DFT results

1. monoclinic Sr₂Ca(BO₃)₂ (112̄) (space group C2/m, monoclinic): r2SCAN surface energy 0.5 J/m²
2. hexagonal CaRh₆As₄ (112̄1) (space group P6̄m2, hexagonal): r2SCAN surface energy 1.4 J/m²
3. orthorhombic PrTl₂ (131) (space group Cmmm, orthorhombic): r2SCAN surface energy 0.7 J/m²
4. Cs2GeSe3 (space group C2/m), (11-1) surface: r2SCAN+rVV10 surface energy 0.2 J/m²
5. rhombohedral Ba₂LaSbO₆ (022̄1) (space group R3̄, rhombohedral): r2SCAN surface energy 1.3 J/m²
6. trigonal SrGeTeO₆ (0001) (space group P312, trigonal): r2SCAN surface energy 1.1 J/m²
7. wurtzite-derived BeSiN₂ (320): r2SCAN+rVV10 (remark: may be polar) surface energy 3.0 J/m²
8. orthorhombic Na₂Pt₄Sb₃ (111) (space group Cmce, orthorhombic): r2SCAN surface energy 0.6 J/m²
9. rhombohedral YBi₃Se₆ (101̄1) (space group R3̄, rhombohedral): r2SCAN+rVV10 surface energy 0.4 J/m²
10. orthorhombic Ti₃O₃N₂ (023) (space group Cmcm, orthorhombic): r2SCAN surface energy 1.1 J/m²
11. NbS₃-HP (203̄): r2SCAN+rVV10 surface energy 0.3 J/m²
12. As2S5 (space group Fdd2), (011) surface: r2SCAN surface energy 0.1 J/m²
13. Li2CdCl4 (space group Imma), (110) surface: r2SCAN surface energy 0.2 J/m²
14. rhombohedral Ta₄Nb₄Ru (112̄0) (space group R3, rhombohedral): r2SCAN+rVV10 surface energy 3.0 J/m²
15. MnIrBr6 (space group C2/m), (010) surface: r2SCAN surface energy 0.0 J/m²
16. La2GeAs (space group Cmcm), (111) surface: r2SCAN surface energy 0.7 J/m²